Si2CGe (space group #156) ([11-20] axis strained by +2.4%, remaining dimensions unchanged) was studied in GFN1-xTB (tight binding), where its density of states within about 0.2 eV of the Fermi energy equals 0.053 states/eV per atom, its strain energy equals 5.132 meV/atom and its uniaxial stress (+ tensile, − compressive) equals 4.109 GPa.